Computed values

- amorphous WO$_{3}$ network, reaction W-O + H2O → W-OH + H-O of one molecule with one W-O bond, product state for one 2.06 Å W–O bond chosen for a low-energy transition state, attacked W bonded to 6 O, leaving O bonded to 2 W with a bond angle of 105°: r2SCAN+rVV10 (remark: a learned potential made the glass; other bonds change too; its cells are open ones, with large voids; the molecule falls apart with no barrier) W–O distance for the scissile bond (attacked to departing atom) 3.44 angstrom, W(attacked)–O(molecule) distance 1.96 angstrom, d(O_molecule–H_transferred) 1.45 angstrom, distance between the leaving O and the transferred H 1.03 angstrom